Task: estimate the r²SCAN+SOC result for RhCuNb$_{10}$ (C2/m, No. 12) (remark: doubtful: the cell and its end members may not have kept one structure).
Answer: enthalpy of mixing ΔH$_{mix}$ from the Cmmm end members Nb$_5$Rh and Nb$_5$Cu 2.799 meV/atom